Calculated properties

Crystal, Symmetry, System, Functional, Theoretical E_gap [eV], expt.
CsPbAs, R3m, "(010) surface, 10.9 Å film", hybrid DFT (HSE06), 0.98, -
triclinic CuV2O6, No. 2, -, hybrid DFT (HSE06), 3.30, -
Ga2AlP3, Cc, -, HSEsol, 2.20, -
cubic ErTl(110) slab, No. 221, 10.6 Å film, DFT (PBEsol), 0.00, -
Ba4SbTe2Br, I4/mmm, "(100) surface, 13.8 Å film", HISS, 1.45, -
trigonal InCdTiCl6(11-20) slab, No. 149, 6.6 Å film, hybrid DFT (HSE06), 2.98, -
orthorhombic SiGe(001) slab, No. 69, "14.6 Å film, hydrogen-capped", HSEsol, 0.98, "Si0.5Ge0.5 (alloy, amorphous): optical gap = 1.43 eV (film, hydrogenated a-Si,Ge:H, about 50 at.% Ge, magnetron sputtered, Tauc plot)"
tetragonal Sr5Se4Te(100) slab, No. 87, 9.9 Å film, HSE12s+SOC, 2.84, -